DFT results

Q: What does HSE06 give for InSbSn (P3m1, no. 156) (+1.5% uniaxial strain along [0001])?
A: The calculated VBM–CBM gap is 0.0 eV.

Q: What does HSE12s give for BrCl5Cs2Ga2 (P1, no. 1) (-1% biaxial strain in the (001) plane)?
A: The calculated VBM–CBM gap is 4.9 eV.